tetragonal Sn(100) on cubic YB<sub>6</sub>(111) by r2SCAN+rVV10 => W<sub>sep</sub> 0.971 J/m2, closest atomic contact across the interface 2.44 angstrom, Φ(Sn) − Φ(YB<sub>6</sub>) -0.0652 eV
R-3m RbSmS2(0001) on F-43m GaAs(111)A, fit 2 by r2SCAN+rVV10 with HSE06 band edges (remark: 4f levels left out) => valence band lineup (RbSmS<sub>2</sub> measured from GaAs) 0.842 eV, conduction band lineup (RbSmS<sub>2</sub> measured from GaAs) 2.63 eV
sillenite Bi<sub>12</sub>SiO<sub>20</sub>(110)/SiO<sub>2</sub>(100) (I-42d) heterointerface by r2SCAN+rVV10 with HSE06 band edges => valence band lineup (Bi<sub>12</sub>SiO<sub>20</sub> measured from SiO<sub>2</sub>) 2.15 eV, conduction band lineup (Bi<sub>12</sub>SiO<sub>20</sub> measured from SiO<sub>2</sub>) -2.31 eV
Al<sub>x</sub>Ga<sub>1−x</sub>N (x = 0.6875)/In<sub>x</sub>Al<sub>1−x</sub>N (x = 0.0625) heterojunction grown on AlN(0001) by HSE06 + spin-orbit coupling (remark: this method failed a lab check: barrier for holes) => valence band lineup (Al<sub>0.6875</sub>Ga<sub>0.3125</sub>N measured from In<sub>0.0625</sub>Al<sub>0.9375</sub>N) 0.0857 eV
Zn<sub>0.25</sub>Cd<sub>0.75</sub>S<sub>0.5</sub>Te<sub>0.5</sub>/AlAs<sub>1−x</sub>Sb<sub>x</sub> (x = 0.6875) heterojunction grown on InAs(110) by HSE06 + spin-orbit coupling => valence band lineup (Zn<sub>0.25</sub>Cd<sub>0.75</sub>S<sub>0.5</sub>Te<sub>0.5</sub> measured from AlAs<sub>0.3125</sub>Sb<sub>0.6875</sub>) -0.765 eV, calculated bandgap of Zn<sub>0.25</sub>Cd<sub>0.75</sub>S<sub>0.5</sub>Te<sub>0.5</sub> 1.44 eV, calculated bandgap of AlAs<sub>0.3125</sub>Sb<sub>0.6875</sub> 1.48 eV
orthorhombic CaTiO<sub>3</sub>(001)/perovskite GdScO<sub>3</sub>(100) heterointerface by r2SCAN+rVV10 with HSE06 band edges (remark: 4f levels left out) => valence band lineup (CaTiO<sub>3</sub> measured from GdScO<sub>3</sub>) -0.226 eV, conduction band lineup (CaTiO<sub>3</sub> measured from GdScO<sub>3</sub>) -2.58 eV
La3AlO6 (space group Cmc21) by r2SCAN meta-GGA => ρ<sub>calc</sub> 5.76 g/cc, ΔE vs. competing phases 23 meV/atom, cohesive energy 6.87 eV/atom
two-layer ZrTe slab by r2SCAN+rVV10 => k<sub>n</sub> 66.2 GPa/nm, shear stiffness per unit area 39.4 GPa/nm, interlayer gap between outermost atomic planes 2.89 angstrom
Fm-3m ZrO2(111) on Pn-3m SiC2N4(111) by r2SCAN+rVV10 with HSE06 band edges => valence band lineup (ZrO<sub>2</sub> measured from SiC<sub>2</sub>N<sub>4</sub>) -1.19 eV, conduction band lineup (ZrO<sub>2</sub> measured from SiC<sub>2</sub>N<sub>4</sub>) -1.75 eV
Pt<sub>3</sub>Sn(111) bonded to LaOBr(001) (matlockite type) by r2SCAN+rVV10 with HSE06 band edges => n-type Schottky barrier 2.11 eV
GaS on MoSi2N4 by r2SCAN+rVV10 with HSE06 band edges (remark: this method failed a lab check: barrier for holes) => valence band lineup (MoSi<sub>2</sub>N<sub>4</sub> measured from GaS) 0.838 eV
rhombohedral Ni<sub>3</sub>Se<sub>2</sub>(11-20) on orthorhombic BaPdS<sub>2</sub>(110) by r2SCAN+rVV10 => closest atomic contact across the interface 2.14 angstrom, interface dipole Δ 1.22 eV
HfO<sub>2</sub>(010) (Pbca)/4H SiC(11-20) heterointerface by r2SCAN+rVV10 with HSE06 band edges => valence band lineup (HfO<sub>2</sub> measured from SiC) -2.90 eV, conduction band lineup (HfO<sub>2</sub> measured from SiC) -0.0363 eV
P6/mmm NbB2(0001) on C2/m As2Te3(100) by r2SCAN+rVV10 with HSE06 band edges (remark: this method failed a lab check: a barrier's change between two metals on one substrate) => n-type Schottky barrier 0.414 eV, p-type Schottky barrier 0.252 eV
rhombohedral CuInO<sub>2</sub>(01-12)/cubic GeTe(110) heterointerface by r2SCAN+rVV10 with HSE06 band edges => valence band lineup (CuInO<sub>2</sub> measured from GeTe) -1.53 eV, conduction band lineup (CuInO<sub>2</sub> measured from GeTe) -0.122 eV
cubic BeS(110) on trigonal SiO<sub>2</sub>(10-11), coincidence cell 2 by r2SCAN+rVV10 => closest atomic contact across the interface 1.48 angstrom
fcc Al(100) on cubic Sr<sub>3</sub>SnO(100) by r2SCAN+rVV10 => W<sub>sep</sub> 1.41 J/m2, closest atomic contact across the interface 3.31 angstrom, Φ(Al) − Φ(Sr<sub>3</sub>SnO) 1.44 eV
rhombohedral MgAl<sub>2</sub>Se<sub>4</sub>(0001)/fluorite CaF<sub>2</sub>(111) heterointerface by r2SCAN+rVV10 with HSE06 band edges => valence band lineup (MgAl<sub>2</sub>Se<sub>4</sub> measured from CaF<sub>2</sub>) 4.00 eV, conduction band lineup (MgAl<sub>2</sub>Se<sub>4</sub> measured from CaF<sub>2</sub>) -3.53 eV
Ag(111) bonded to Al<sub>2</sub>O<sub>3</sub>(11−20) (corundum structure) by r2SCAN+rVV10 with HSE06 band edges => n-type Schottky barrier 3.02 eV [experiment: Ag on Al2O3: Schottky barrier for electrons = 2.71 eV (film, 77 K, thermally grown AlOx, 2.5 nm, Fowler-Nordheim tunnelling onset)]
tetragonal HfO<sub>2</sub>(100)/cubic ZnS(100) heterointerface by r2SCAN+rVV10 with HSE06 band edges => valence band lineup (HfO<sub>2</sub> measured from ZnS) -2.04 eV, conduction band lineup (HfO<sub>2</sub> measured from ZnS) 0.860 eV
tetragonal Ba<sub>2</sub>OTe(001) with a hexagonal Ta<sub>2</sub>GaC(0001) overlayer by r2SCAN+rVV10 with HSE06 band edges (remark: this method failed a lab check: a barrier's change between two metals on one substrate) => n-type Schottky barrier -0.0995 eV, p-type Schottky barrier 2.52 eV
monoclinic Ba<sub>2</sub>Bi<sub>2</sub>O<sub>5</sub>(100) on orthorhombic Cu<sub>2</sub>CdGeS<sub>4</sub>(010) by r2SCAN+rVV10 => W<sub>sep</sub> 0.587 J/m2, closest atomic contact across the interface 1.94 angstrom, interface dipole Δ -1.15 eV
orthorhombic RuP<sub>2</sub>(101)/cubic PbSe(100) heterointerface by r2SCAN+rVV10 with HSE06 band edges => valence band lineup (RuP<sub>2</sub> measured from PbSe) 0.0499 eV, conduction band lineup (RuP<sub>2</sub> measured from PbSe) 0.785 eV
rhombohedral B<sub>6</sub>P(01-12)/orthorhombic AlInN<sub>2</sub>(100) [wurtzite (11-20)] heterointerface by r2SCAN+rVV10 with HSE06 band edges => valence band lineup (B<sub>6</sub>P measured from AlInN<sub>2</sub>) 0.974 eV, conduction band lineup (B<sub>6</sub>P measured from AlInN<sub>2</sub>) 1.66 eV